Crystal	Space group	System	experiment	Functional	Remark	Theoretical band gap [eV]
tetragonal Mg3ZnO4	P4/mmm, #123	-	-	rMS-RPBEl	-	2.7
Al5InSbAs5	Cm	-	-	HSE06	-	0.7
trigonal In2Al4P5As	P3m1, #156	at the lattice parameters of Ga2Al4P5As	-	HSE06	-	1.7
MgV2Br6	C2/m	-	-	HSE06+D3(BJ)	not the ground state	3.9
cubic Ir2SnPb3	Pn-3m, #224	-	-	r2SCAN	-	0.0
cubic Cs3SeO4F	P-43m, #215	at the lattice parameters of Cs3TeO4F	-	DD-RSH-CAM	-	9.0
SrCaW2O8	I-4	-	-	HSE06	-	5.9
cubic TiCo3B	Pm-3m, #221	-	-	PBEsol	-	0.0
AlAs	-	under uniaxial strain of +1.5% in the [110] direction	unstrained AlAs (F-43m): band gap = 2.2 eV (0 K)	HSE06	-	2.0
HfZrO4	I-4m2	+1.5% biaxial strain in the (001) plane, other dimensions held	-	HSE06	-	5.5
trigonal AlSCl	P3m1, #156	-	-	r²SCAN0	-	6.0
NaSbO2	C2/c	-	-	PBEsol+D3(BJ)	-	1.4
ZnGeO3 ilmenite	-	+1.2% biaxial strain parallel to (0001)	-	HSE06	-	4.2
Al2Te3	R-3m	-	Al2Te3 (phase not stated): band gap = 2.5 eV	HSE06	-	0.0
trigonal Y2Zn6Sn	P-3m1, #164	-	-	r²SCAN+SOC	-	0.0
tetragonal BeLiVO4	I-4, #82	+2.25% biaxial strain parallel to (100)	-	HSE06	-	5.2